DFT results

amorphous Al<sub>2</sub>O<sub>3</sub> covered by Pd<sub>3</sub>Pt by r²SCAN (remark: a learned potential made the glass) => vacuum WF of the gate electrode with the dielectric removed 4.906 eV, ideal work of separation with unrelaxed surfaces 1.045 J/m2
crystalline HfTi on amorphous Al2O3 by r²SCAN (remark: a learned potential made the glass) => vacuum WF of the gate electrode with the dielectric removed 4.055 eV, ideal work of separation with unrelaxed surfaces 4.049 J/m2
amorphous ZrO<sub>2</sub> covered by crystalline Ta<sub>3</sub>Zr, interfacial oxygen 4.5 nm⁻² by r²SCAN (remark: a learned potential made the glass) => vacuum WF of the gate electrode with the dielectric removed 4.451 eV, ideal work of separation with unrelaxed surfaces 3.341 J/m2
amorphous Al<sub>2</sub>O<sub>3</sub> covered by Hf<sub>3</sub>Os by r²SCAN (remark: a learned potential made the glass) => vacuum WF of the gate electrode with the dielectric removed 3.389 eV, ideal work of separation with unrelaxed surfaces 3.513 J/m2